Relaxed structures from a DFT study of Ge on Zn's site in ZnS (F-43m)

They can include metastable forms and reference structures, such as a clean host or a free molecule. Learned potentials proposed many of the starting structures, and made any amorphous part.

A periodic cell (GeS108Zn107, charge +1, net moment 1 μB), relaxed in HSE06:
216
Lattice="0 16.1704 0 -16.1704 0 0 0 0 16.1704" pbc="T T T"
Zn -10.777 0.011 0.002
Zn -5.39 0.003 0.002
Zn -0.008 0.012 0.008
Zn -13.475 2.695 0.004
Zn -8.082 2.696 0.002
Zn -2.698 2.695 0.002
Zn -10.771 5.378 0.008
Zn -5.39 5.387 0.002
Zn -0.002 5.38 0.002
Zn -13.441 8.043 0.042
Zn -8.073 8.077 0.008
Zn -2.705 8.083 0.002
Zn -10.736 10.748 0.043
Zn -5.39 10.78 0.004
Zn -0.042 10.814 0.042
Zn -13.508 13.519 0.043
Zn -8.074 13.478 0.002
Zn -2.707 13.484 0.008
S -14.822 1.349 1.349
S -9.431 1.349 1.348
S -4.042 1.348 1.348
S -12.128 4.042 1.349
S -6.737 4.043 1.348
S -1.348 4.042 1.348
S -9.432 6.738 1.347
S -4.043 6.737 1.348
S -6.736 9.434 1.349
S -4.043 12.127 1.349
S -6.736 14.825 1.348
S -1.347 14.823 1.347
S -14.828 6.732 1.353
S -12.128 9.433 1.355
S -1.353 9.427 1.353
S -14.822 12.128 1.356
S -9.425 12.134 1.354
S -12.121 14.83 1.354
Zn -13.477 0.009 2.703
Zn -8.083 0.003 2.697
Zn -2.697 0.003 2.697
Zn -10.777 2.695 2.698
Zn -5.39 2.695 2.696
Zn -0.002 2.695 2.698
Zn -13.473 5.382 2.703
Zn -8.082 5.388 2.697
Zn -2.697 5.388 2.697
Zn -10.771 8.077 2.707
Zn -5.39 8.083 2.698
Zn -0.002 8.083 2.705
Zn -13.475 10.78 2.713
Zn -8.076 10.779 2.703
Zn -2.703 10.782 2.703
Zn -10.777 13.478 2.705
Zn -5.39 13.478 2.698
Zn -0.009 13.484 2.707
S -12.126 1.35 4.044
S -6.737 1.348 4.042
S -1.348 1.348 4.042
S -14.824 4.041 4.044
S -9.431 4.043 4.042
S -4.042 4.043 4.042
S -12.128 6.736 4.043
S -6.737 6.737 4.042
S -1.348 6.737 4.043
S -14.823 9.432 4.045
S -9.431 9.434 4.043
S -4.044 9.431 4.044
S -12.126 12.129 4.045
S -6.735 12.13 4.044
S -1.349 12.127 4.043
S -14.822 14.825 4.043
S -9.431 14.825 4.044
S -4.042 14.824 4.042
Zn -10.777 0.003 5.39
Zn -5.39 0.002 5.39
Zn -0.002 0.003 5.39
Zn -13.475 2.695 5.39
Zn -8.083 2.695 5.39
Zn -2.696 2.695 5.39
Zn -10.777 5.387 5.39
Zn -5.39 5.389 5.39
Zn -0.002 5.387 5.39
Zn -13.475 8.081 5.39
Zn -8.082 8.083 5.39
Zn -2.698 8.083 5.39
Zn -10.776 10.781 5.39
Zn -5.39 10.781 5.39
Zn -0.004 10.78 5.39
Zn -13.475 13.479 5.39
Zn -8.082 13.478 5.39
Zn -2.698 13.478 5.39
S -14.824 1.35 6.735
S -9.431 1.348 6.737
S -4.043 1.348 6.737
S -12.126 4.041 6.735
S -6.737 4.043 6.737
S -1.348 4.043 6.737
S -14.822 6.736 6.736
S -9.431 6.737 6.736
S -4.042 6.737 6.737
S -12.126 9.432 6.735
S -6.735 9.431 6.735
S -1.349 9.434 6.736
S -14.823 12.129 6.735
S -9.431 12.128 6.736
S -4.044 12.13 6.735
S -12.128 14.825 6.736
S -6.737 14.824 6.737
S -1.349 14.825 6.736
Zn -13.473 0.009 8.076
Zn -8.082 0.003 8.082
Zn -2.697 0.002 8.083
Zn -10.777 2.695 8.082
Zn -5.39 2.695 8.083
Zn -0.002 2.695 8.082
Zn -13.477 5.382 8.076
Zn -8.083 5.388 8.083
Zn -2.697 5.388 8.082
Zn -10.777 8.083 8.074
Zn -5.39 8.083 8.082
Zn -0.008 8.077 8.073
Zn -13.475 10.78 8.067
Zn -8.076 10.782 8.076
Zn -2.703 10.779 8.076
Zn -10.771 13.484 8.073
Zn -5.39 13.478 8.082
Zn -0.002 13.478 8.074
S -12.128 1.349 9.431
S -6.737 1.348 9.431
S -1.349 1.349 9.431
S -14.822 4.042 9.431
S -9.431 4.041 9.431
S -4.042 4.043 9.431
S -12.121 6.731 9.425
S -6.736 6.737 9.431
S -1.347 6.738 9.432
S -14.822 9.433 9.424
S -9.426 9.427 9.426
S -4.043 9.434 9.431
S -12.128 12.128 9.425
S -6.736 12.127 9.431
S -1.354 12.134 9.425
S -14.828 14.83 9.426
S -9.432 14.823 9.432
S -4.044 14.825 9.431
Zn -13.508 8.042 10.736
Zn -0.043 10.748 10.736
Zn -10.737 10.813 10.737
Zn -13.443 13.518 10.737
Zn -10.771 0.012 10.771
Zn -5.39 0.003 10.777
Zn -0.002 0.011 10.777
Zn -13.475 2.695 10.776
Zn -8.082 2.695 10.777
Zn -2.698 2.695 10.777
Zn -10.777 5.38 10.777
Zn -5.39 5.387 10.777
Zn -0.009 5.378 10.771
Zn -8.074 8.083 10.777
Zn -2.707 8.076 10.771
Zn -5.39 10.78 10.776
Zn -8.073 13.484 10.771
Zn -2.705 13.478 10.777
S -9.431 1.349 12.128
S -4.044 1.35 12.126
S -14.823 1.35 12.126
S -12.126 4.04 12.126
S -6.735 4.041 12.126
S -1.349 4.042 12.128
S -14.822 6.729 12.127
S -9.425 6.731 12.121
S -4.043 6.736 12.128
S -12.088 9.392 12.088
S -6.735 9.432 12.126
S -1.356 9.433 12.127
S -9.424 12.128 12.128
S -4.045 12.129 12.126
S -14.863 12.167 12.088
S -12.128 14.831 12.128
S -6.736 14.825 12.128
S -1.354 14.83 12.121
Zn -0.043 8.043 13.441
Zn -10.737 13.518 13.442
Zn -13.475 0.018 13.475
Zn -8.076 0.009 13.473
Zn -2.703 0.009 13.477
Zn -10.776 2.695 13.475
Zn -5.39 2.695 13.475
Zn -0.004 2.695 13.475
Zn -13.475 5.372 13.475
Zn -8.076 5.382 13.477
Zn -2.703 5.382 13.473
Zn -10.736 8.042 13.507
Zn -5.39 8.081 13.475
Ge -13.474 10.781 13.475
Zn -8.067 10.78 13.475
Zn -2.713 10.78 13.475
Zn -5.39 13.479 13.475
Zn -0.043 13.519 13.507
S -6.735 1.35 14.824
S -1.349 1.349 14.822
S -12.126 1.35 14.823
S -14.823 4.04 14.823
S -9.431 4.042 14.822
S -4.044 4.041 14.824
S -12.128 6.73 14.822
S -6.736 6.736 14.822
S -1.353 6.732 14.828
S -9.424 9.433 14.822
S -4.045 9.432 14.823
S -6.735 12.129 14.823
S -1.355 12.128 14.822
S -14.822 14.831 14.822
S -9.426 14.829 14.828
S -4.043 14.825 14.822
S -14.86 9.395 14.86
S -12.088 12.168 14.863
